## the reaction SiH3Cl* → SiH3* + Cl* on Si-terminated tetragonal MoSi2(112) precovered with 16.9 F per nm², 1.24 nm² cell
rev-vdW-DF2 results
remark: the layer has a lower arrangement that the search missed; the surface itself rearranges; may include a further rebuilding of the surface
dTS(Si-Cl), breaking bond: 2.88 Å
imaginary frequency of the transition state (magnitude, rigid slab): 149 cm-1
net Bader charge of the adsorbate at the transition state: -0.26 e
change in forward activation energy on including zero-point energy: -0.02 eV

## Cl abstraction from adsorbed SiCl3N(C(CH3)(NCH(CH3)2))(CH(CH3)2) to give adsorbed SiCl2N(C(CH3)(NCH(CH3)2))(CH(CH3)2) and adsorbed Cl on the Ni/Si-terminated NiSi(010) surface (axes b < a < c)
rev-vdW-DF2 results
dTS(Si-Cl), breaking bond: 2.22 Å
imaginary frequency of the transition state (magnitude, rigid slab): 43 cm-1
net Bader charge of the adsorbate at the transition state: -1.61 e
change in forward activation energy on including zero-point energy: -0.02 eV

## the reaction SiCl4* → SiCl3* + Cl* on Ru/Si-terminated CsCl-type RuSi(110) precovered with 6.2 CO per nm², 0.97 nm² cell
rev-vdW-DF2 results
remark: DFT didn't follow the whole path
dTS(Si-Cl), breaking bond: 2.26 Å
imaginary frequency of the transition state (magnitude, rigid slab): 79 cm-1
net Bader charge of the adsorbate at the transition state: -0.31 e
change in forward activation energy on including zero-point energy: -0.02 eV

## transfer of one chlorine atom from SiCl4* to the surface, leaving SiCl3*, on CoSi(100) (Co/Si-terminated, 3.4 preadsorbed CO/nm²), 1.17 nm² cell
rev-vdW-DF2 results
remark: DFT didn't follow the whole path
dTS(Si-Cl), breaking bond: 2.18 Å
imaginary frequency of the transition state (magnitude, rigid slab): 109 cm-1
net Bader charge of the adsorbate at the transition state: -0.17 e
change in forward activation energy on including zero-point energy: -0.03 eV